Within DFT (PBEsol), the Re_Ni defect in Ni [Fm3̄m] is found to have a local moment on the solute of -0.1 μB and a change in the total moment from the defect of -4.8 μB.